{"compound": "Mn2SiO4", "space_group": "Pnma", "method": "r2SCAN+U", "net magnetization [μ_B/atom]": 0.00}
{"compound": "monoclinic C₆H₆O₄N₂S", "space_group": "No. 9", "method": "r2SCAN+D4", "net magnetization [μ_B/atom]": 0.00}
{"compound": "tetragonal Li₂TlGaO₄", "space_group": "No. 121", "method": "r2SCAN meta-GGA", "compression modulus [GPa]": 81}
{"compound": "monoclinic GeIr₂Se₄", "space_group": "No. 12", "method": "r2SCAN meta-GGA", "net magnetization [μ_B/atom]": 0.00}